DFT results

With DFT (r2SCAN), we obtain for α-strontium metasilicate an electron density of states mass of 0.47 m_e, an effective density of conduction states at 300 K of 8.2e+18 per cm³, a distance to the next conduction band of 1.38 eV, a hole mass of 8.7 m_e, a hole density of states mass of 12 m_e and an effective density of valence states at 300 K of 1.1e+21 per cm³.

Calculations on CuCdPtO₄ [#74] with DFT (r2SCAN) yield an electron mass (along a) of 4.3 m_e, an electron mass (along b) of 5.2 m_e and an electron mass (along c) of 6.5 m_e.

Calculations on Na₃Al(PO₄)₂ [#12] with DFT (r2SCAN) yield a nearest neighbours (P–O) of 1.51 Å, a nearest neighbours (Al–O) of 1.87 Å and a nearest neighbours (Na–O) of 2.25 Å.

Calculations on NaCa2CrCl8 [P2/m] with r2SCAN+U+rVV10 yield an electron density of states mass of 9.5 m_e, an effective density of conduction states at 300 K of 7.4e+20 per cm³, a distance to the next conduction band of its spin of 0.19 eV, a hole mass of 11 m_e, a hole density of states mass of 10 m_e and an effective density of valence states at 300 K of 8.3e+20 per cm³.